DFT results

| Compound | Symmetry | Functional | Remark | Formation energy per atom [eV/atom] |
|---|---|---|---|---|
| Ca2RhNi2 | Immm, #71 | r2SCAN+rVV10 | - | -0.21 |
| HfPt2S6 | R-3 | optB86b-vdW | - | -0.84 |
| MgHgO2 | P63/mmc | LAK | - | -1.64 |
| V2W3N5 | P-6m2, #187 | HSE06 hybrid DFT | doubtful: it includes the strain energy of another functional's geometry | -0.58 |